DFT results

At the r2SCAN level, InZn<sub>2</sub>Pd in Cmcm, orthorhombic shows a nearest neighbours (Pd–Zn) of 2.64 Å and a nearest neighbours (Pd–In) of 2.69 Å.
According to r2SCAN+U, Na2PuCl5 in Cmcm has a nearest neighbours (Pu–Cl) of 2.66 Å and a nearest neighbours (Na–Cl) of 2.75 Å.